At the ωB97M-V/SMD//B3LYP-D4 level, the aqueous-phase H₂O₂ oxidation of the Si-Si bond in Si(OH)₂-Si on a silicon (100) surface modeled by an edge of a ten-atom silicon cage with H termination (3 further explicit waters, etchant at 1 mol/L, multistep oxidation) (remark: this method missed its lab check) shows a gas-phase electronic contribution to the activation free energy at 25 °C of -29.1 kJ/mol, an implicit solvation term in ΔG‡ (25 °C) of 52.4 kJ/mol, a ΔZPE term of the free-energy barrier ΔG‡ at 25 °C of 1.8 kJ/mol, a thermal enthalpy contribution to the Gibbs free energy of activation at 25 °C of -2.4 kJ/mol and a −TΔ‡S (25 °C) of 59.4 kJ/mol.
According to r2SCAN, substitutional N at the O site in a-InGaZnO with In:Ga:Zn = 2:1:1 (at an O site originally bonded to Ga at 1.87 Å, In at 2.10 Å, In at 2.25 Å, Fermi level at the conduction band minimum, against ½N2 and ½O2) (remark: a learned potential made the glass; not checked against measurements, and a related check on crystals missed; a single hole may be bound too weakly; one site in one model) has a formation energy in charge state 0 of 4.46 eV.
According to rev-vdW-DF2 on r²SCAN+rVV10 geometries, the reaction Si-C + H2O → Si-OH + H-C of one molecule with one Si-C bond in amorphous SiBCN with 8% H (modelled as Si28B24N54C8H10) (at the bond with the lowest transition state found) (remark: barely checked against measurements; the glass is a bond-switching model; this glass's gap and easiest reactions may be those of defects; probably about 0.2 eV too low, to judge by coupled cluster on molecules; the molecule may have easier ways to react; a higher saddle may lie on the way) has an E_a (from the molecule's lowest state next to the bond) of 0.51 eV.
According to r²SCAN+rVV10, the reaction Hf(NMe2)4 → Hf(NMe2)3* + NMe2* (Hf(NMe2)4 = tetrakis(dimethylamido)hafnium) at a full inhibitor layer of acetic acid (bound by AcOH → C2H3O* + O* + ½ H2; 3.9 per nm²) on bare Mo(110) (1.54 nm² cell) (remark: an unconfirmed saddle) has a Hf–N distance of the forming or breaking bond in the activated complex of 2.55 Å and a N–Mo distance of the forming or breaking bond in the activated complex of 2.29 Å.
At the r²SCAN ΔSCF on r²SCAN+rVV10 geometries level, a surface Ru atom (bonded to 9 Ru, and to I of the adsorbate; level with the adsorbate-free surface's top heavy atom; one of 3 alike) beside intact adsorbed EtI on adsorbate-free Ru (0001) facet (coverage 0.99 per nm²) (remark: its lab check passed, but had no case like this; at best metastable, as a reacted form is lower) shows a Ru 3d5/2 BE (vs. E_F, one-point calibration to experiment) of 279.68 eV, a Ru 3d5/2 chemical shift referenced to the substrate's own Ru 3d5/2 line of -0.31 eV, a Ru 3d5/2 BE shift from the substrate line (initial-state part only) of -0.28 eV and a core-hole screening contribution to the Ru 3d5/2 BE shift relative to the substrate signal of -0.03 eV.
At the rev-vdW-DF2 level, adsorbed CCN on Al/Ir-terminated IrAl(110) (remark: this method missed its lab check) shows an E_f [CH₄(g)/NH₃(g)/H₂(g) reference] of 4.57 eV.
According to transition-state theory on r²SCAN+rVV10, the reaction O-H* + Ru(acac)3 → O-Ru(acac)2* + Hacac (Ru(acac)3 = tris(acetylacetonato)ruthenium) on a-Ta₂O₅ with a surface OH coverage of 4.7 per nm² (1.27 nm² cell, gas at 10 Pa) (remark: this method missed its lab check on sticking probabilities; crowded by its periodic images; one patch of a glass that a learned potential made; the slab has a lower form) has an Arrhenius E_a of the reaction from the adsorbed state at 250 °C of 1.71 eV, a log10 of the pre-exponential factor for the reaction from the adsorbed state in s⁻¹ at 250 °C of 13.6, a log10 of the first-order rate constant for reaction of the adsorbed species, in s⁻¹, at 250 °C of -2.8, a log10 of the reverse rate constant in s⁻¹ at 250 °C of 0.3 and a log10 of the reaction probability at 250 °C of -6.9.
At the r²SCAN+rVV10 level, the clean W(110) surface with adsorbed CH3CO2H (coverage 0.88 per nm², intact) (remark: at best metastable, as a reacted form is lower in r2SCAN+rVV10) shows a net charge of the adsorbed species by Bader partitioning of -1.06 e and a Φ(with adsorbate) − Φ(without adsorbate) of -0.65 eV.
According to CCSD(T)//ωB97X-D3(BJ), the reaction ScCl₃(C₂H₄)(g) + e⁻ → ScCl₂(C₂H₄)⁺(g) + Cl(g) + 2e⁻ (remark: not checked against measurements) has a thermochemical threshold E_th(0 K) of 11.71 eV.
According to RPBE//rev-vdW-DF2, a (001)-oriented surface of Al₃Ti (I4/mmm) (outer planes as cut: AlTi/Al2/AlTi/Al2 at depths of 0.0/2.2/4.3/6.5 Å, axes: 3.8 × 3.8 × 8.6 Å) (remark: not checked against measurements) has an E_vac − E_F of 4.2 eV.
According to HSE06, the complex formed by silicon-site boron and the nitrogen vacancy in β-Si₃N₄ (P6₃/m) (charge +1, spin 1/2, on the N site with 3 Si at a mean 1.73 Å, about Cs symmetry, nucleus: B with 3 N at 1.47 to 1.50 Å, part of the defect, 3.67 Å from the atom with the most spin) (remark: this charge is never the stable one) has a ¹¹B quadrupolar coupling constant C_Q of 3.40 MHz, an EFG asymmetry (V_xx − V_yy)/V_zz of 0.03, a spin density integrated over the atom's Voronoi cell of 0.016 electrons and a p-orbital spin population in the atom's PAW sphere of -0.001 electrons.
According to HSE06, the boron vacancy in BN (F4̄3m) (charge -1, spin 1, about Cs symmetry, nucleus: N with 4 B at 1.56 to 1.58 Å, 2.44 Å from the atom with the most spin, mean of 2 alike) has a ¹⁴N HFC principal value A_ii (lowest in magnitude) of 2.27 MHz, an intermediate-magnitude principal value of the ¹⁴N hyperfine tensor of 2.30 MHz, a largest-magnitude principal value of the ¹⁴N hyperfine tensor of 5.85 MHz and a core-polarization contribution to the ¹⁴N isotropic hyperfine coupling constant of -1.05 MHz.